{"formula": "ordered Ba1.5Sr0.5Ni", "sg": "C2/m, monoclinic", "xc": "r²SCAN+rVV10", "partial DOS of Ba 5d states at EF per eV and Ba atom": 0.63, "partial DOS of Sr 4d states at EF per eV and Sr atom": 0.44, "partial DOS of Ni 3d states at EF per eV and Ni atom": 0.41}
{"formula": "Sc5Al4", "sg": "P63/mcm, hexagonal", "xc": "r2SCAN", "Drude plasma energy ħΩ_p [eV]": 2.03, "root-mean-square Fermi velocity [×10⁵ m/s]": 1.98, "ρλ [×10⁻¹⁶ Ω m²]": 26.4, "minimum plasma frequency [eV]": 1.53, "largest intraband plasma frequency [eV]": 2.76, "ρλ product along the best axis [×10⁻¹⁶ Ω m²]": 15.4}
{"formula": "InSbO3", "sg": "R3m", "xc": "r2SCAN", "calculated smallest valence-to-conduction band separation at the same k-point [eV]": 4.14, "calculated energy gap including spin-orbit interaction [eV]": 3.43}
{"formula": "Y4Ir3Ge", "sg": "Pmm2", "xc": "r2SCAN", "remark": "metallic, and in good metals electrons carry most of the heat", "Pugh's ratio B/G": 3.37, "longitudinal acoustic velocity [km/s]": 3.92, "shear sound velocity [km/s]": 1.81, "average speed of sound [km/s]": 2.04, "Debye temperature [K]": 217, "minimum lattice thermal conductivity κ_min [W m-1 K-1]": 0.54}